CaTlInBr2Cl2 (#8) / HSE06 (remark: doubtful: it includes the strain energy of another functional's geometry) / mixing enthalpy with respect to Cm CaTlInBr4 and Cm CaTlInCl4: 2.665 meV per atom